- AlInP<sub>2</sub> (space group No. 115), tungsten interstitial defect (W<sub>i</sub>): DD-RSH-CAM closest tungsten–phosphorus distance, charge state +3 2.39 Å, closest tungsten–phosphorus distance, charge state +2 2.61 Å, closest tungsten–aluminum distance, charge state +1 2.57 Å, closest tungsten–aluminum distance, charge state 0 2.56 Å